Formula  Symmetry  Functional  Volume-normalized absorption cross section of a small nanosphere in water (400–700 nm) [μm²/μm³]  Volume-normalized absorption cross section of a small nanosphere in water (700–1350 nm) [μm²/μm³]
Ta2 V4 W5  P-1, no. 2  r²SCAN  12  4.7
SrNi3B  Imma  r²SCAN  22  4.8
YbNiGa  Pnma  r²SCAN  20  5.3
Ca3ZnIn12  P4/mmm  r²SCAN  7.8  1.5
Bi1 Sn4 Te7  P-3m1, no. 164  r2SCAN+rVV10  9.6  4.5
BaNiGe  P213  r²SCAN  21  5.7
Mg2 Ni2 Zn1  Immm, no. 71  r²SCAN  18  5.5
Pt9 Sb2 Sn1  P2/m, no. 10  r²SCAN  9.1  3.3